First-principles data

## amorphous InGaZnO4 (cooled at 270 K/ps), Ga atom (bonded to 4 O; 3.08 Å from the defect) at interstitial H (charge -1; as a hydroxyl; nearest metals Zn at 2.5 Å, Ga at 2.8 Å, In at 2.9 Å, Zn at 3.0 Å and Ga at 3.1 Å)
LAK on r2SCAN geometries results
remark: such values missed their lab check; a learned potential made the glass; metals trap two of the electrons, and in HSE06 such forms are almost never as stable as charge +1; includes a lasting rearrangement of the glass
⁷¹Ga NMR quadrupolar coupling parameter C_Q: 16.6 MHz